Computed values

Compound & Symmetry & Case & Theory & Result \\
\hline
Rb2SbCl6(111) & Fm-3m, no. 225 & film thickness 11.7 Å & DFT (r2SCAN) & electron work function 5.3 eV \\
Ge2STe & P21/m, no. 11 & - & DFT (LDA) & V/N 23 Å^3/atom \\
IrCo3Ni2 & P-3m1, no. 164 & - & DFT-PBEsol & calculated band gap 0.0 eV \\
CrB-type SrSi & Cmcm & (001) surface, 6.1 Å film & r2SCAN+rVV10 & density of states within about 0.2 eV of the Fermi energy 1.053 states/eV per atom \\